DFT results

The (110) surface of strontium tin sulfide (SrSnS₂) [#31] (film 11.7 angstroms in thickness) was studied in HSE12, where its ionization potential equals 3.4 eV.
The (110) surface of rubidium sodium rhodium fluoride (Rb₂NaRhF₆) [#225] (film 12.0 angstroms in thickness) was studied in N12, where its ionization potential equals 5.0 eV.
Within HSE06 hybrid DFT, the (100) surface of strontium tin sulfide (Sr₂SnS₃) [#15] (film 12.6 angstroms in thickness) is found to have an ionization potential of 3.2 eV.
Within TASK, MgSO₄(100) [#141] (film 9.9 angstroms in thickness) is found to have an ionization potential of 8.2 eV.
Within GGA-PBEsol, InGa₃P₃As(11-20) [#160] (film 4.0 angstroms in thickness) is found to have an ionization potential of 5.5 eV.
Within GGA-PBEsol, the (100) surface of lead tin selenide (PbSnSe₂) [#129] (film 6.5 angstroms in thickness) is found to have an ionization potential of 4.4 eV.
A sheet of Mo2SSe3 [Pmc21] (2 layers) was studied in HSE06+D3 (remark: doubtful), where its ionization potential equals 6.0 eV.
LaTaN₂O(010) [#26] (film 11.3 angstroms in thickness) was studied in optB88-vdW, where its ionization potential equals 4.9 eV.
An atomically thin sheet of Bi₂In₂Sb₂Te₉ [#12] (layer count 2) was studied in rVV10, where its ionization potential equals 5.3 eV.
Within HSE06 hybrid DFT, the (110) surface of TaN [I41md] (9.2 Å film) is found to have an ionization potential of 3.2 eV.
Within r2SCAN meta-GGA, the (100) surface of cadmium mercury telluride (Cd₃Hg₂Te₅) [#44] (film 6.9 angstroms in thickness) is found to have an ionization potential of 5.3 eV.
An atomically thin sheet of ZrPtSe₂Te₂ [#8] (1-layer) was studied in DFT-LDA (remark: doubtful), where its ionization potential equals 5.1 eV.
Lu₂Si₂O₇(010) [#14] (film 5.3 angstroms in thickness) was studied in GGA-PBEsol, where its ionization potential equals 6.5 eV.
Within GGA-PBEsol, the (110) surface of lanthanum yttrium chromium nitride (LaYCrN₄) [#11] (film 7.6 angstroms in thickness) is found to have an ionization potential of 3.9 eV.
Within r2SCAN meta-GGA, the (11-20) surface of barium thorium antimonide (BaThSb₂) [#166] (film 9.2 angstroms in thickness) is found to have an ionization potential of 3.8 eV.
Within GGA-PBEsol, the (100) surface of barium sulfide (BaS₃) [#41] (film 3.4 angstroms in thickness) is found to have an ionization potential of 4.2 eV.